Task: estimate the DFT (PBEsol) result for CdMg2Zn2Se5 [R3m].
Answer: V/N 25.0 Å3/atom

Task: estimate the WC result for RbAg2RhF6 [R-3] (-0.8% biaxial strain parallel to (11-20)).
Answer: V/N 16.3 Å3/atom

Task: estimate the PET-MAD-S 1.6 (machine-learned potential) result for OsGe [P2_13].
Answer: V/N 14.8 Å3/atom

Q: What does DFT (PBEsol) give for Ca6SeTe3S2 [C2]?
A: The V/N is 27.2 Å3/atom.